CoPdZn2 (No. 123), double counting: fixed, bands: r2scan, kelvin: 600 by r2SCAN+DMFT at 600 K with a fixed double counting → magnetic ions' share of the states at the poorer edge of the gap by DMFT, taken as 0 if there is no gap or a wide band sets it 0.00 %
CrOsO4 (No. 14) by r2SCANh → calculated band gap 1.32 eV
ErFeZn2 (No. 164) by r2SCAN meta-GGA → density 8.48 g/cm³, energy above competing phases 51 meV/atom, states at Fermi level 0.62 per eV per atom
HgVO3 (No. 167) by r2SCAN meta-GGA → volume 10.9 Å³ per atom
MnPdAs (No. 62) by r2SCAN meta-GGA → largest atomic moment 4.08 μB, magnetisation 0.97 T, size of the spin polarisation at Fermi level 89 %, lead of parallel spins over the best other order 36 meV per magnetic atom
Er2RhSi2(20-1) (No. 12) by r2SCAN meta-GGA → work function 3.05 eV
full-Heusler Co2MnSb by r2SCAN meta-GGA → volume 13.3 Å³ per atom
Co2Be(105) (No. 139) by r2SCAN meta-GGA → work function 4.63 eV